According to HSE, Mn₂P₂O₇ (space group P2₁/c) has a highest spin moment of any atom of 4.247 μ_B.
According to GGA-PBEsol, Mg₂Ag₃Cd₃ (space group P6̄m2) (-1.6% [11̄00] uniaxial strain) has a density of states N(E) averaged over approximately EF ± 0.2 eV of 0.297 states/eV per atom, a strain energy of 1.622 meV/atom and a stress along the uniaxial loading direction (positive for tension) of -1.588 GPa.
At the GGA-PBEsol level, FeNi₆Cu (space group P4/mmm) shows a bulk modulus of 220 GPa.
According to CHGNet 0.3.0 (machine-learned potential), Co6HfZr2Si6 (space group C2/m) (+1.8% shear strain between [010] and [001]) has a strain energy of 0.876 meV/atom and a shear component of the stress tensor of 1.113 GPa.
According to GGA-PBEsol, AuIn2SnBi (space group P3m1) (-1.5% biaxial strain in the (0001) plane) has a calculated electronic band gap of 0.00 eV.
According to r²SCANh, C₁₂H₈AuN₅O₃ (space group C2) ((001)-plane biaxial strain: +0.75%) has a calculated electronic band gap of 2.24 eV.
At the r²SCAN+D3(BJ) level, VBr₃ (space group C2/m) (without spin polarization) shows a cell volume per atom of 25.1 Å^3/atom.
According to r²SCAN, Co₃AlS₄ (space group I4̄2m) has a D_calc of 3.766 g/cm3, an average nearest-neighbor distance of 2.271 Å, an a-axis lattice constant of 5.270 Å, a c-axis lattice parameter of 10.54 Å and a ⟨d⟩ from the Co site to its 4 NNs of 2.289 Å.
According to GGA-PBEsol, ZnZrPd₂ (space group P6₃/mmc) (keeping the MgZrPd₂ lattice) has a calculated electronic band gap of 0.00 eV.
At the EAM (force field) level, Cu₈AgAu (space group P2/m) shows a bulk modulus of 123 GPa.
According to GGA-PBEsol, Au2In3Sn2 (space group I4mm) has an E_form of -0.08 eV per atom.
At the r²SCAN level, MoSi4C5 (space group R3m) shows a density of states N(E) averaged over approximately EF ± 0.2 eV of 0.128 states/eV per atom.
According to BEEF-vdW, HfZr3Si8 (space group P-1) (remark: doubtful: it includes the strain energy of another functional's geometry) has a ΔE relative to the Cm configuration of 0.080 meV/atom.
At the HISS level, C4H5NO4S (space group P-1) shows a calculated electronic band gap of 5.40 eV.
At the PET-OMat-S (machine-learned potential) level, Mo2CoNiSi2 (space group F-43m) shows a cell volume per atom of 14.4 Å^3/atom.
At the PET-MAD-S 1.6 (machine-learned potential) level, BaAl₂S₄ (space group I422) shows a stiffness matrix element C44 of 22.48 GPa, a νH of 0.244, a longitudinal sound velocity vl (polycrystalline) of 4.703 km s⁻¹, a polycrystalline shear wave velocity of 2.738 km s⁻¹ and a θD^el of 306.1 K.
According to r²SCAN+D3(BJ)-ATM, LiCa₂RuO₆ (space group I4/m) has a magnetic moment of 0.10 μB/atom.
At the GGA-PBEsol level, ordered In₀.₅Al₀.₅N (space group Pmc2₁) shows a cell volume per atom of 12.8 Å^3/atom.
At the r²SCAN level, Zn3Pt2Ga4 (space group C2/m) shows a cell volume per atom of 15.9 Å^3/atom.
At the HSE06+D3 level, Ga₆Al₂Se₅S₃ (space group P3m1) (at 4 GPa) shows an a-axis lattice constant of 3.615 Å, a c-axis lattice parameter of 30.35 Å, a D_calc of 4.656 g/cm3, an average nearest-neighbor distance of 2.374 Å, a distance from aluminum to the closest atom in its first coordination shell of 2.305 Å and a distance from Al to its farthest first-shell neighbor of 2.468 Å.
According to GGA-PBEsol, Co₄NiVS₈ (space group R3m) ((0001)-plane biaxial strain: +3%) has a density of states N(E) averaged over approximately EF ± 0.4 eV of 0.514 states/eV per atom, a degree of spin polarisation around EF of -12.89 %, a highest spin moment of any atom of 0.919 μ_B, a strain energy of 17.72 meV/atom and an average in-plane stress (tensile positive) of 6.490 GPa.
At the MACE-MPA-0 (machine-learned potential) level, MnIr2Ga4 (space group R-3m) shows an E_form of -0.41 eV per atom.
At the HSE06+D3(BJ) level, EuRuAs (space group P4/nmm) shows a bulk modulus of 84 GPa.
According to MS2, LaPtGaO₆ (space group P312) has a density of states N(E) averaged over approximately EF ± 0.2 eV of 0.892 states/eV per atom.